ZrHfN2 (space group P4/mmm, no. 123)
functional: DFT (PBEsol)
lattice parameter along the a axis: 3.197 Å
cell length c: 4.529 Å

Cd2SSe (space group P1, no. 1), As_S defect (site 1 of 3), 1-in-6 replacement
functional: vdW-DF
remark: doubtful
net spin magnetisation per cell: 0.446 μB
largest atomic spin magnetic moment: 0.188 μB